formula; symmetry; system; functional; remark; result
CaAuCu4; F-43m, No. 216; -; DFT (PBEsol); -; formation energy -0.20 eV per atom
MgBeSi2P4; I-4, No. 82; -; r2SCAN meta-GGA; -; "density 2.366 g/cm³; mean distance to the nearest neighbour 2.269 Å; lattice constant a 5.365 Å; lattice constant c 10.41 Å; mean distance from Mg to its 4 nearest neighbours 2.467 Å; mean distance from Be to its 4 nearest neighbours 2.233 Å"
Pb6CdTe7; I4/mmm, No. 139; -; MACE-MPA-0 (machine-learned potential); -; "elastic constant C44 12.52 GPa; Poisson's ratio (Hill average) 0.281; longitudinal speed of sound in a polycrystal 2.882 km/s; transverse speed of sound in a polycrystal 1.590 km/s; elastic Debye temperature 162.0 K"
Mg5PdIn; P4/mmm; -; HSE06 hybrid DFT; -; density of states within about 0.2 eV of the Fermi level 0.293 states/eV per atom
NaAcPb2Se4; I4/mmm, No. 139; -; DFT (PBEsol); -; volume 28.8 Å³ per atom
CsRbAuBi; Ama2, No. 40; -; DFT (PBEsol); -; formation energy -0.40 eV per atom
strontium metavanadate; C2/m, No. 12; -; DFT-LDA; doubtful; mean electron effective mass 5.06 electron masses
Ti2RhAl3; P3m1, No. 156; -; r2SCAN meta-GGA; -; "resistivity from phonons at 300 K (in the basal plane) 27.46 μΩ cm; resistivity from phonons at 300 K (along c) 228.8 μΩ cm; electron-phonon coupling constant λ 0.344; electrons' mean free path at 300 K 6.003 nm"
Au2SnSb; R3m, No. 160; -; r²SCAN+SOC; -; "density of states within about 0.2 eV of the Fermi level 0.442 states/eV per atom; mean Fermi velocity 9.482 10⁵ m/s"
LiScIrSb; F-43m, No. 216; -; r2SCAN meta-GGA; -; mean electron effective mass 1.42 electron masses
AgReO4; I-4; -; DFT (PBEsol); -; mean electron effective mass 2.21 electron masses
Ga2ScAsS3; Cm, No. 8; -; r2SCAN meta-GGA; doubtful; hole mass (harmonic mean over directions) 0.480 m_e
AuZnGaSe3; Cm, No. 8; -; PET-MAD-S 1.6 (machine-learned potential); -; formation energy -0.52 eV per atom
Zr4TiCu; P4/mmm, No. 123; -; HSEsol; -; density of states within about 0.2 eV of the Fermi level 0.871 states/eV per atom
CsInW2O8; P-3m1, No. 164; ε_biax = -3% in the (10-10) plane; DFT (PBEsol); -; "lowest optical phonon at the zone centre (negative if imaginary) -44.99 cm⁻¹; mean electronic relative permittivity 2.929; long-wavelength refractive index (mean over directions) 1.712"
NbPd2; Immm, No. 71; -; HSE03; -; lowest optical phonon at the zone centre (negative if imaginary) 134.7 cm⁻¹
ordered Ga0.75Al0.25P0.5Sb0.5; P3m1, No. 156; +2% uniaxial deformation along [11-20], cell otherwise fixed; PET-OMat-S (machine-learned potential); without LO-TO splitting; highest zone-center phonon frequency 395 cm⁻¹
SrCu3; R-3m, No. 166; -; PET-OMat-S (machine-learned potential); -; lowest optical phonon at the zone centre (negative if imaginary) 67.15 cm⁻¹
CdGeAsSb; Cc, No. 9; using the CdSnAsSb cell parameters; r2SCAN meta-GGA; without LO-TO splitting; highest zone-center phonon frequency 210 cm⁻¹
ordered TiMoSe2.5Te1.5; P3m1, No. 156; ε_biax = +3% in the (0001) plane; rVV10; without LO-TO splitting; highest zone-center phonon frequency 292 cm⁻¹
LaAuGa6; P4/mmm, No. 123; ε_biax = +1% in the (100) plane; DFT-LDA; -; density of states within about 0.2 eV of the Fermi level 0.278 states/eV per atom
Li3MoO3F3; R3, No. 146; +2% (0001) biaxial strain, out-of-plane dimension fixed; r2SCAN meta-GGA; -; static dielectric constant 11.0
CaLiBi; I4/mmm, No. 139; -; PET-OMAD-S (machine-learned potential); -; formation energy -0.71 eV per atom
Co4Rh; I4/m, No. 87; ε_biax = +1% in the (001) plane; HSE06 hybrid DFT; -; volume 12.3 Å³ per atom
CaLaIrZn; Amm2, No. 38; -; DFT (PBEsol); -; resistivity at 300 K 41.0 μΩ cm
CsMg2GaSe4; I-42m, No. 121; -; DFT-LDA; -; calculated smallest direct gap 0.960 eV
OsBiSb; Pmn21, No. 31; -; TASK; doubtful; mean electron effective mass 0.66 electron masses
TiIrAl3; P3m1, No. 156; -; r2SCAN meta-GGA; -; "density of states within about 0.2 eV of the Fermi level 0.535 states/eV per atom; Drude plasma energy (mean over directions) 3.646 eV; Drude plasma energy (in the basal plane) 3.047 eV; Drude plasma energy (along c) 4.617 eV; resistivity times mean free path, ρλ (mean over directions) 15.57 10⁻¹⁶ Ω m²; resistivity times mean free path, ρλ (in the basal plane) 19.09 10⁻¹⁶ Ω m²"
Hg5S3Te2; R3m; -; r2SCAN meta-GGA; without LO-TO splitting; highest zone-center phonon frequency 268 cm⁻¹
ordered In0.6Al0.4P0.8Sb0.2; Imm2, No. 44; -; HSE06 hybrid DFT; without LO-TO splitting; highest zone-center phonon frequency 416 cm⁻¹
Cs2K2ZnP2; R-3m, No. 166; ε_biax = +0.75% in the (11-20) plane; HSEsol; -; calculated smallest direct gap 1.764 eV
Pd5Ag3; Cmmm, No. 65; -; SCAN; -; density of states within about 0.2 eV of the Fermi level 0.769 states/eV per atom